First-principles data

Crystal, Case, Theory, ⁶⁹Ga quadrupolar coupling constant C_Q [MHz], Asymmetry of the EFG tensor, Spin density integrated over the atom's Voronoi cell [electrons], s-orbital spin population in the atom's PAW sphere [electrons], p contribution to the site's PAW-sphere spin magnetisation [electrons], d-projected spin magnetization within the atom's PAW sphere [electrons]
hexagonal GaN, "zinc–indium defect pair (ZnGa–InGa), charge 0, spin 1/2, about Cs symmetry, nucleus: Ga with 4 N at 1.94 to 1.96 Å, 1.94 Å from the atom with the most spin", HSE, 9.39, 0.30, -0.007, -0.004, -0.008, 0.005